DFT results

Crystal, Space group, Theory, Bulk modulus B_0 [GPa]
ordered BaGa1.5Al2.5, Ibam, r2SCAN, 57